{"compound": "Cu₈K₂S₇", "space_group": "I4̄m2", "method": "DFT (r2SCAN)", "decomposition energy (negative if stable) [meV per atom]": 1, "N(EF) [per eV per atom]": 0.62}
{"compound": "WCuO₃F₂", "space_group": "P2₁/m", "method": "DFT (r2SCAN)", "maximum local magnetic moment [μB]": 0.74, "saturation magnetization [T]": 0.00, "E(lowest non-FM order) − E(FM) [meV per magnetic atom]": -2}
{"compound": "RbClO₄", "space_group": "Pnna", "method": "DFT (r2SCAN)", "ΔHf [eV/atom]": -0.72, "measured": "RbClO4 (orthorhombic, Pnma): formation enthalpy -434.4 kJ/mol (298 K)"}
{"compound": "LaSc2Al6", "space_group": "I41/amd", "method": "DFT (PBE)", "net magnetic moment μ [μB/atom]": 0.00}
{"compound": "ScBa₂O₃F", "space_group": "I4mm", "method": "DFT (r2SCAN)", "net magnetic moment μ [μB/atom]": 0.00}
{"compound": "NaCs₂SbF₆", "space_group": "P4/nmm", "method": "r²SCAN+rVV10", "ΔHf [eV/atom]": -2.86}
{"compound": "MnH₂F₄", "space_group": "Fddd", "method": "r²SCAN+U+rVV10", "maximum local magnetic moment [μB]": 4.36, "saturation magnetization [T]": 0.00, "E(lowest non-FM order) − E(FM) [meV per magnetic atom]": -8}
{"compound": "Ca₅Sr₂N₁₀", "space_group": "C2/m", "method": "DFT (r2SCAN)", "cell volume per atom [Å3/atom]": 14.9}
{"compound": "Ag2CuMnO4", "space_group": "C2/m", "method": "r²SCAN+U", "ρ_calc [g/cm³]": 6.83, "decomposition energy (negative if stable) [meV per atom]": -37}
{"compound": "perovskite TiMnO₃", "method": "r²SCAN+U", "minimum of the donor d character at the valence band edge and the acceptor d character at the conduction band edge [%]": 45}
{"compound": "Na3SbS4", "space_group": "I-43m", "method": "hybrid DFT (HSE06)", "theoretical band gap Eg [eV]": 3.11}
{"compound": "ScAgTl₂I₆", "space_group": "Fm3̄m", "method": "hybrid DFT (HSE06)", "theoretical band gap Eg [eV]": 3.06}